{"compound": "ordered CuInTe₁.₅S₀.₅", "space_group": "C2", "method": "PET-OMAD-S (machine-learned potential)", "atomic volume [Å^3/atom]": 27.2}
{"compound": "UGa", "space_group": "Cmmm", "system": "unrelaxed symmetry: Cmcm", "method": "DFT-LDA", "DOS spin polarization near EF [%]": 2.33}
{"compound": "FeCo₄Cu₈", "space_group": "C2/m", "system": "external pressure of 8 GPa", "method": "GGA-PBEsol", "unit-cell parameter a [Å]": 7.871, "lattice parameter b [Å]": 3.441, "cell length c [Å]": 10.24, "density ρ [g/cm³]": 9.617, "mean NN distance [Å]": 2.421, "average nearest-neighbor distance at the 12-coordinate Cu site [Å]": 2.471}
{"compound": "C4H12Br4FeAs", "space_group": "F-43m", "method": "TASK", "highest spin magnetic moment among all atomic sites [μB]": 3.993}
{"compound": "CoAg2Ni6Cu6", "space_group": "Fmm2", "system": "at 6 GPa", "method": "GGA-PBEsol", "density of states N(E) averaged over approximately EF ± 0.4 eV [states/eV per atom]": 0.976, "DOS spin polarization near EF [%]": -50.34, "highest spin magnetic moment among all atomic sites [μB]": 1.622}
{"compound": "Al₅N₃As₂", "space_group": "C2", "method": "GGA-PBEsol", "aggregate shear-wave velocity VS [km s⁻¹]": 4.176, "Debye temperature from elastic constants [K]": 571.1}
{"compound": "CoAg4Al3", "space_group": "R3m", "system": "spins alternating (0001) planes", "method": "r2SCAN meta-GGA", "density of states N(E) averaged over approximately EF ± 0.4 eV [states/eV per atom]": 0.364, "highest spin magnetic moment among all atomic sites [μB]": 1.158, "E − E(FM start) [meV per Co atom]": 5.16}
{"compound": "TaW₂Mo₈", "space_group": "C2/m", "method": "r2SCAN+rVV10", "atomic volume [Å^3/atom]": 15.8}
{"compound": "VZnGa₂", "space_group": "I4̄m2", "system": "uniaxial [001] strain of +2.4%, laterally clamped", "method": "PET-MAD-S 1.6 (machine-learned potential)", "strain energy per atom [meV atom⁻¹]": 5.263, "tension-positive uniaxial stress [GPa]": 4.726}
{"compound": "AgCu", "space_group": "P2₁/m", "method": "TM", "density of states N(E) averaged over approximately EF ± 0.2 eV [states/eV per atom]": 0.318}
{"compound": "PtS2F2", "space_group": "C2/m", "system": "at 1.5 GPa", "method": "r2SCAN+rVV10", "d_max from Pt to its first coordination shell [Å]": 2.021, "relative volume change [%]": -5.308}
{"compound": "Pb₂Bi₂S₃Po₂", "space_group": "P3̄m1", "method": "HISS", "calculated electronic band gap [eV]": 0.77}
{"compound": "Ga₂AlAs₂Sb", "space_group": "P3m1", "method": "GAM", "atomic volume [Å^3/atom]": 26.8}
{"compound": "Sr2CuPd3P4", "space_group": "P-4m2", "system": "+3% biaxial strain in the (001) plane", "method": "r2SCAN meta-GGA", "unit-cell parameter a [Å]": 4.411, "cell length c [Å]": 9.490, "density ρ [g/cm³]": 6.133, "mean NN distance [Å]": 2.624, "minimum distance from P to its nearest neighbors [Å]": 2.447, "d_max from P to its first coordination shell [Å]": 2.511}
{"compound": "AgCuZnSiTe₄", "space_group": "I4̄", "method": "r2SCAN meta-GGA", "remark": "without LO-TO splitting", "ω_max(Γ) [cm^-1]": 342}
{"compound": "Lu₂ScAlO₆", "space_group": "C2/m", "system": "under uniaxial strain of -3% in the [010] direction", "method": "N12", "harmonic average of the effective mass of holes over crystal directions [m_0]": 1.124}
{"compound": "Fe₃Pt₂PdNi₆", "space_group": "Pmm2", "system": "external pressure of 2.5 GPa", "method": "HSE06 hybrid DFT", "magnetic moment [μB/atom]": 1.37}
{"compound": "ordered BaCaZn₀.₅Cd₀.₅", "space_group": "Amm2", "method": "r2SCAN meta-GGA", "atomic volume [Å^3/atom]": 41.2}
{"compound": "Na₂ZrSeO₆", "space_group": "R3̄", "system": "(0001) biaxial strain, ε = -1%", "method": "HSE06 hybrid DFT", "calculated electronic band gap [eV]": 3.89}
{"compound": "ZrNbGaC", "space_group": "P6̄m2", "system": "ordering with P6̄m2 symmetry, 0% of pairs unlike", "method": "GGA-PBEsol", "density of states N(E) averaged over approximately EF ± 0.4 eV [states/eV per atom]": 0.398, "relative energy vs. the P6̄m2 ordering with 33% heteroatomic pairs [meV atom⁻¹]": 23.54}
{"compound": "Ag₂TiBr₆", "space_group": "R3̄", "method": "r2SCAN+rVV10", "calculated electronic band gap [eV]": 1.10}
{"compound": "Na₃CrO₄", "space_group": "I4̄2m", "method": "DFT-LDA", "density of states N(E) averaged over approximately EF ± 0.2 eV [states/eV per atom]": 0.558, "DOS spin polarization near EF [%]": 100, "highest spin magnetic moment among all atomic sites [μB]": 0.868}
{"compound": "Ti₄VC₂N₃", "space_group": "R3m", "method": "revTPSS", "remark": "doubtful: it includes the strain energy of another functional's geometry", "E_form [eV/atom]": -1.34}
{"compound": "TbNiC2", "space_group": "Amm2", "method": "r2SCAN meta-GGA", "magnetic moment [μB/atom]": 1.53}
{"compound": "ZnBi2", "space_group": "P-3m1", "system": "+1.8% shear strain between [1-100] and [0001]", "method": "r2SCAN meta-GGA", "remark": "doubtful", "strain energy per atom [meV atom⁻¹]": -9.226}
{"compound": "Pb₂Lu₂ZnW₂O₁₂", "space_group": "R3̄", "system": "in the Pb₂La₂ZnW₂O₁₂ lattice", "method": "HSE06 hybrid DFT", "calculated electronic band gap [eV]": 3.85}
{"compound": "MgCo2BiO6", "space_group": "R3", "system": "-3% biaxial strain in the (0001) plane", "method": "r2SCAN meta-GGA", "atomic volume [Å^3/atom]": 9.8}
{"compound": "CaMn₂O₅", "space_group": "Pmmn", "method": "BEEF-vdW", "remark": "not the ground state", "magnetic moment [μB/atom]": 0.75}
{"compound": "CuInSn₂O₆", "space_group": "R3", "method": "SCAN+rVV10", "remark": "doubtful: it includes the strain energy of another functional's geometry", "E_form [eV/atom]": -1.61}
{"compound": "orthorhombic Ta₃N₅", "system": "(100)-plane biaxial strain: +1%, cell clamped out of plane", "method": "r2SCAN meta-GGA", "mean NN distance [Å]": 2.008, "minimum distance from N to its nearest neighbors [Å]": 1.963, "d_max from N to its first coordination shell [Å]": 2.283}
{"compound": "Ti₇Fe₄Co₂", "space_group": "C2/m", "system": "external pressure of 12 GPa", "method": "BEEF-vdW", "calculated electronic band gap [eV]": 0.00}
{"compound": "Ba₃Sr₅Mg", "space_group": "Imm2", "system": "(010) biaxial strain, ε = +1.5%", "method": "r2SCAN meta-GGA", "density of states N(E) averaged over approximately EF ± 0.2 eV [states/eV per atom]": 1.073, "strain energy per atom [meV atom⁻¹]": 1.285, "average in-plane stress (tensile positive) [GPa]": 0.267}